Simulation summary

r²SCAN+SOC gives triclinic C13H13NO (P-1, No. 2) a hole-band spin splitting of 0.00 meV, a valence-band spin-splitting coefficient α of 0.00 eV Å, a conduction-band spin splitting Δc of 0.00 meV and a conduction band spin splitting parameter αc of 0.00 eV Å.
r²SCAN+SOC predicts that monoclinic RaMoN3 (C2/m, No. 12) has a hole-band spin splitting of 0.00 meV, a valence-band spin-splitting coefficient α of 0.00 eV Å, a conduction-band spin splitting Δc of 0.00 meV and a conduction band spin splitting parameter αc of 0.00 eV Å.
r²SCAN+SOC predicts that trigonal RbMgInBr6 (P-31c, No. 163) has a hole-band spin splitting of 0.00 meV, a valence-band spin-splitting coefficient α of 0.00 eV Å, a conduction-band spin splitting Δc of 0.00 meV and a conduction band spin splitting parameter αc of 0.00 eV Å.
r²SCAN+SOC gives triclinic Li3Ga(BO3)2 (P-1, No. 2) a hole-band spin splitting of 0.00 meV, a valence-band spin-splitting coefficient α of 0.00 eV Å, a conduction-band spin splitting Δc of 0.00 meV and a conduction band spin splitting parameter αc of 0.00 eV Å.